GGA-PBEsol run on OsNi2Si in Fm-3m, cubic, lattice fixed to that of FeNi2Si finished: electronic density of states near the Fermi level (within about 0.2 eV) = 0.921 states/eV per atom, Fermi velocity averaged over the Fermi surface = 2.235 10⁵ m/s, largest single-site spin moment (m_max) = 0.000 μB
r²SCAN run on Mo2Cr in P-3m1 finished: electronic density of states near the Fermi level (within about 0.2 eV) = 0.894 states/eV per atom
PBE+D3(BJ) run on Nb2S3Se in P3m1, -2% biaxial strain in the (0001) plane finished: electronic density of states near the Fermi level (within about 0.2 eV) = 0.857 states/eV per atom, strain energy = 11.67 meV/atom, ⟨σ_∥⟩ (tension positive) = -4.836 GPa
optB88-vdW run on Si7C in P-43m, cubic finished: electronic density of states near the Fermi level (within about 0.2 eV) = 0.037 states/eV per atom
WC run on BaAl2 in Fd-3m finished: electronic density of states near the Fermi level (within about 0.2 eV) = 0.585 states/eV per atom
GGA-PBEsol run on delafossite PdCrO2 (remark: not the ground state; doubtful) finished: electronic density of states near the Fermi level (within about 0.2 eV) = 0.359 states/eV per atom, spin polarisation in the vicinity of the Fermi level = 18.68 %
GGA-PBE run on Cu3Al in P4/mmm, tetragonal, -4.5% uniaxial strain parallel to [001] finished: electronic density of states near the Fermi level (within about 0.2 eV) = 0.301 states/eV per atom, Fermi velocity averaged over the Fermi surface = 9.923 10⁵ m/s
GGA-PBEsol run on NbWMo5 in Fmm2, orthorhombic, +1.6% uniaxial strain parallel to [001] finished: electronic density of states near the Fermi level (within about 0.2 eV) = 0.524 states/eV per atom, strain energy = 3.472 meV/atom, applied uniaxial stress (σ > 0 for tension) = 4.839 GPa
RPBE run on WRuIrCo in Pmmm, on the lattice of NbRuIrCo finished: electronic density of states near the Fermi level (within about 0.2 eV) = 0.616 states/eV per atom, Fermi velocity averaged over the Fermi surface = 4.152 10⁵ m/s, largest single-site spin moment (m_max) = 0.000 μB
GGA-PBE run on Nb5C2N3 in R-3m, rhombohedral (remark: doubtful) finished: electronic density of states near the Fermi level (within about 0.2 eV) = 0.413 states/eV per atom
WC run on ScB3N4 in Pmm2, orthorhombic, lattice fixed to that of AlB3N4 finished: electronic density of states near the Fermi level (within about 0.2 eV) = 0.166 states/eV per atom
SCAN run on GaBAsSb in R3m, rhombohedral, pressure: 1 GPa finished: electronic density of states near the Fermi level (within about 0.2 eV) = 0.320 states/eV per atom